δ-NbH2
functional: DFT-PBEsol
logarithmic average phonon frequency ω_log: 22.8 meV
clean-limit London penetration depth: 39 nm
intrinsic coherence length ξ0: 1438 nm
twice the first moment of the Eliashberg function α²F(ω): 1023 meV²

OsBi2 (space group Pnnm)
functional: hybrid DFT (HSE06)
calculated energy gap: 0.5 eV

La3In (space group P63/mmc)
functional: PBE, from the Fermi surface
direction-averaged plasma frequency: 2.89 eV

cubic CsPbBr3
functional: DD-r2SCANH with spin-orbit coupling
lowest direct band-to-band transition energy minus band gap in DD-r2SCANH: 0.00 eV